With AM05, we obtain for ZnCd3O4 (P-43m) (remark: doubtful: it includes the strain energy of another functional's geometry) an energy relative to the composition-weighted average of ZnO and CdO in their F-43m forms of 13.45 meV per atom.